Within hybrid DFT (HSE06), AlInSTe (space group Pm) ((001) plane strained biaxially by +1%) is found to have a theoretical smallest valence-to-conduction band gap at the same k-point of 1.944 eV. Hf2SSe5Sn (space group P3m1) was studied in HSE06+D3(BJ), where its enthalpy of formation equals -1.22 eV/atom. Cu2NiRh (space group Pmm2) was studied in DFT (PBEsol), where its V/N equals 11.8 Å3/atom. Ag2Cl6InTl (space group R-3) was studied in DFT (r2SCAN), where its V/N equals 29.4 Å3/atom. GeSb (space group Fm-3m) was studied in hybrid DFT (HSE06), where its V/N equals 23.7 Å3/atom. MoTa5 (space group Cmmm) was studied in DFT (PBEsol) (remark: without LO-TO splitting), where its maximum zone-center phonon frequency (no LO-TO splitting) equals 203 1/cm. Within SevenNet-0 (machine-learned potential), Ag5In (space group P-62m) is found to have an isotropic shear modulus μ (Hill approximation) of 15.36 GPa, a modulus of elasticity (Hill average) of 43.49 GPa, a stiffness matrix element C11 of 107.2 GPa, a stiffness matrix element C12 of 76.65 GPa, a stiffness matrix element C13 of 72.80 GPa and a stiffness matrix element C33 of 112.9 GPa. Experiment gives unstrained BeTe (zinc blende, F-43m) a smallest direct gap of 4.1 eV (300 K, optical reflection). zincblende BeTe ([001] axis strained uniaxially by -1%) was studied in vdW-DF3-opt2, where its theoretical smallest valence-to-conduction band gap at the same k-point equals 3.643 eV. Within r2SCAN+D4, CaO2 (space group C2/c) ([010] axis strained uniaxially by +2%) is found to have a static εr of 8.9. Within optB88-vdW, Mo2TaZr (space group Fm-3m) is found to have an enthalpy of formation of -0.08 eV/atom. BaZn2O3 (space group Immm) was studied in DFT (PBEsol), where its static εr equals 26.8. BaNa4Sb2 (space group R-3m) was studied in MVS, where its hole effective mass mh* harmonically averaged over directions equals 0.632 m_e. Sc2InYN4 (space group P2/m) was studied in DFT (PBEsol), where its minimum optical phonon frequency ω_min at the Γ point (imaginary modes negative) equals 114.3 1/cm. As4BeGe2Zn (space group I-4) was studied in SevenNet-l3i5+D3(BJ) (machine-learned potential), where its isotropic shear modulus μ (Hill approximation) equals 25.47 GPa, its modulus of elasticity (Hill average) equals 68.57 GPa, its stiffness matrix element C11 equals 96.40 GPa, its stiffness matrix element C12 equals 63.29 GPa, its stiffness matrix element C13 equals 62.05 GPa and its stiffness matrix element C33 equals 102.0 GPa. Within DFT (r2SCAN), PPtSc (space group P-6m2) is found to have a V/N of 17.0 Å3/atom. Within GAM, Al5Sr2Zn3 (space group P-4m2) (remark: doubtful) is found to have a DOS within ~0.2 eV of EF of 0.433 states/eV per atom.